DFT results

Task: estimate the r²SCAN result for P-substituted 3C-SiC (F-43m) at a doping level of 3.0×10²¹ atoms/cm³ (6.25% of C lattice positions) (without spin-orbit coupling, periodic arrangement of neutral dopant atoms, undoped bulk r2SCAN cell dimensions) (remark: not checked against measurements).
Answer: ratio of free-electron concentration to dopant concentration 1

Task: estimate the ωB97M-V//PBE0-D3(BJ) result for the gas-phase reaction Ta(OtBu)5 + H2S → Ta(OtBu)4(SH) + tBuOH (remark: not checked against measurements; the saddle lies below the separated products; the barrier from the reactants' complex may be much higher).
Answer: single-step enthalpy barrier at 298 K from separated reactants 4.1 kJ mol⁻¹, one-step Gibbs free energy barrier at 298 K and 1 bar relative to the separated reactants 57 kJ mol⁻¹, one-step Gibbs free energy barrier at 500 K and 1 bar relative to the separated reactants 92 kJ mol⁻¹ and one-step Gibbs free energy barrier at 700 K and 1 bar relative to the separated reactants 127 kJ mol⁻¹

Q: What does GGA-PBEsol give for Al in an interstitial position (Al_{i}) in cubic gallium phosphide (most stable configuration on the diffusion path) (remark: not checked against measurements)?
A: The isotropic elastic dipole in charge state +3 with the Fermi level at the VBM (positive for lattice expansion) is 12.2 eV.

Task: estimate the r2SCAN+rVV10 result for an adsorbed Ru monomer on Cu(110) stretched biaxially by 3% (remark: the adatom is metastable, as it's lower once it enters or rearranges the surface).
Answer: shortest distance to an Cu atom at the most stable adsorption site 2.41 Å, adatom height at the lowest-energy site, relative to the outermost atom of the clean surface 1.17 Å, Bader charge in the most favourable adsorption site -0.03 e and unsigned Hirshfeld spin moment of the adatom in its ground-state adsorption site 2.27 μB